Calculated properties

Rh (No. 225), (111) cleavage through a layer of substitutional Ru on Rh sites, Ru coverage 4.0 atoms nm⁻² or 1 per 4 primitive 1×1 cells, no net cell charge, cleavage through a 2.19 Å interlayer gap; r2SCAN+rVV10 on r2SCAN geometries (remark: not checked against measurements; may be of another magnetic state; r2SCAN probably overstates the clean faces' magnetism); relaxed W_sep (total for the two surfaces): 5.48 J m-2